{"compound": "Nb₃Pd₂", "space_group": "I4/mmm", "system": "(101) surface plane, 5.5 Å film", "method": "SevenNet-l3i5 (machine-learned potential)", "surface formation energy [J/m²]": 1.7}
{"compound": "Sn₂Ta", "space_group": "P6₄22", "system": "(0001) surface plane, 12.3 Å film", "method": "PET-MAD-S 1.6 (machine-learned potential)", "surface formation energy [J/m²]": 1.2}
{"compound": "Mo₉W₂", "space_group": "C2/m", "system": "(001) surface plane, 10.9 Å film", "method": "PBEsol", "surface formation energy [J/m²]": 3.6}
{"compound": "RuZr₅", "space_group": "C2/m", "system": "(100) surface plane, 5.1 Å film", "method": "HSE06", "remark": "doubtful: it includes the strain energy of another functional's geometry", "surface formation energy [J/m²]": 1.6}
{"compound": "GaInTe₃", "space_group": "C2", "system": "(100) surface plane, 6.4 Å film", "method": "HSE06", "surface formation energy [J/m²]": 0.2}
{"compound": "GaGeMg₄Pt₂", "space_group": "P6̄m2", "system": "(112̄0) surface plane, 6.5 Å film", "method": "SevenNet-0 (machine-learned potential)", "surface formation energy [J/m²]": 0.8}
{"compound": "As₂PdY", "space_group": "P4/nmm", "system": "(100) surface plane, 12.0 Å film", "method": "r2SCAN+D3(BJ)", "remark": "doubtful: the cells may differ in a second way, such as a distortion that only some of them made, so their differences needn't come from the stated change", "surface formation energy [J/m²]": 1.4}
{"compound": "Cr2AlC", "space_group": "R-3m", "system": "(11-20) surface, 8.4 Å film", "method": "r2SCAN", "surface formation energy [J/m²]": 2.0}
{"compound": "AlCoIrTi", "space_group": "P4mm", "system": "(110) surface plane, 4.3 Å film", "method": "MACE-MPA-0 (machine-learned potential)", "surface formation energy [J/m²]": 1.8}
{"compound": "In3P2As", "space_group": "Cc", "system": "(010) surface, 18.9 Å film", "method": "LDA", "remark": "doubtful: it includes the strain energy of another functional's geometry", "surface formation energy [J/m²]": 0.7}
{"compound": "Cu₂Ir", "space_group": "P3̄m1", "system": "(0001) surface plane, 6.3 Å film", "method": "PET-OMat-S (machine-learned potential)", "surface formation energy [J/m²]": 1.8}
{"compound": "Sr4HgPb2", "space_group": "R-3m", "system": "(11-20) surface, 8.5 Å film", "method": "HSE12", "remark": "doubtful: it includes the strain energy of another functional's geometry", "surface formation energy [J/m²]": 0.6}
{"compound": "Al₃Cu₂NiZr₃", "space_group": "P6̄2m", "system": "(101̄0) surface plane, 16.9 Å film", "method": "SevenNet-l3i5 (machine-learned potential)", "surface formation energy [J/m²]": 1.7}
{"compound": "InMg₃Zn", "space_group": "C2/m", "system": "(110) surface plane, 8.1 Å film", "method": "PBEsol+D3(BJ)", "remark": "doubtful: it includes the strain energy of another functional's geometry", "surface formation energy [J/m²]": 1.1}
{"compound": "Co₃Ni₃Pt", "space_group": "P6₃/m", "system": "(0001) surface plane, 8.2 Å film", "method": "EAM (force field)", "surface formation energy [J/m²]": 2.1}
{"compound": "MgCdSSe", "space_group": "Pm", "system": "(010) surface, 10.4 Å film", "method": "LDA", "remark": "doubtful: it includes the strain energy of another functional's geometry", "surface formation energy [J/m²]": 0.6}